La2BiO2 (I4/mmm), Na substituting for Bi, 1 in 5 | DFT-PBEsol | average DOS within approximately ±0.4 eV of the Fermi level: 0.187 states/eV per atom
MnTiVS4 (Cm) | DFT-PBEsol | calculated VBM–CBM gap: 0.0 eV
BaAl2S4(100) (I422), 11.5 Å thick | BEEF-vdW | ionisation energy: 6.4 eV
Sc2PdCuAl4 (Amm2), (110) surface, 8.8 Å film | DFT-HSE06 (remark: doubtful: it includes the strain energy of another functional's geometry) | E_surf: 1.9 J/m2
Ca2CuO2Cl2(100) (I4/mmm), 7.6 Å thick | DFT-r2SCAN | mean distance to the closest neighbouring atom: 2.277 Å | vertical distance between the film's topmost and bottommost nuclei: 6.905 Å | shortest interatomic distance: 1.900 Å
CoNiInSb (Pmma) | SOGGA11 | average DOS within approximately ±0.4 eV of the Fermi level: 0.733 states/eV per atom | spin polarization around the Fermi energy: -28.42 % | largest local magnetic moment (spin contribution): 0.797 μ_B
W3SnS7Se (P3m1), neutral sulfur vacancy (V_S) (site 3 of 7), 36-atom supercell | r²SCAN+SOC (remark: doubtful: the cells may differ in a second way, such as a distortion that only some of them made, so their differences needn't come from the stated change) | average DOS within approximately ±0.4 eV of the Fermi level: 0.033 states/eV per atom
Ta8V(100) (I4/mmm), 9.7 Å thick | DFT-HSE06 | calculated VBM–CBM gap: 0.0 eV